Calculated properties

- amorphous In-Zn oxide (In:Zn = 1:2), Zn atom (bonded to 4 O; 3.20 Å from the defect) at an O vacancy with one H 3.9 Å away (charge -1; as H on metal; the missing O was bonded to 1 In and 3 Zn; the metals nearest to the vacant site are In at 1.7 Å, Zn at 1.8 Å, In at 2.4 Å, In at 2.5 Å and Zn at 3.2 Å): r²SCAN (remark: not checked against measurements; a learned potential made the glass; it may ionize in a larger cell; metals trap two of the electrons, and in HSE06 such forms are almost never as stable as charge +1; includes a lasting rearrangement of the glass; without the cell's charged background, about 0.2 eV higher per unit of positive charge; with the core hole its sign may differ) Zn 1s binding energy shift in the initial-state approximation, relative to the Zn mean in the pristine film 0.20 eV, initial-state Zn 1s core-level binding energy shift relative to the same atom in the defect-free structure 0.20 eV